According to rVV10, C₂H₆Br₅SeTa (Cmc2₁, no. 36) (+1.6% equibiaxial strain in (100)) (remark: doubtful) has a mean electron mass of 4.03 electron masses.
According to mBJ, ordered LiSrAs₀.₇₅P₀.₂₅ (Pm, no. 6) (at 2 GPa) has a mean electron mass of 0.52 electron masses.
According to DFT-PBEsol, Zn₂OCl₂ (Fddd, no. 70) (+0.5% [001] uniaxial strain) has a mean electron mass of 0.30 electron masses.
At the DFT-r2SCAN level, ordered In₀.₆Ga₀.₄N (I4̄m2, no. 119) shows a mean electron mass of 0.06 electron masses.